{"formula": "S2Sb2Te", "sg": "C2/m, monoclinic", "xc": "rev-vdW-DF2", "shortest interatomic distance involving Sb [Å]": 2.684}